{"formula": "LaSr2O3", "sg": "I4/mmm", "xc": "r²SCAN+rVV10", "net magnetization [μB/atom]": 0.00}